Formula	Functional	Result
Ti2CCl2 contact to monolayer hafnium disulfide	r²SCAN+rVV10	unrelaxed work of adhesion 0.240 J/m²; interfacial separation d_int 3.31 Å; contact work function 4.64 eV; ΔE_vac on adding the sheet 0.502 eV
P63/mmc C(0001) on P3121 GaPO4(0001)	r²SCAN+rVV10	smallest cross-interface atomic separation 2.91 Å; interface dipole barrier -1.40 eV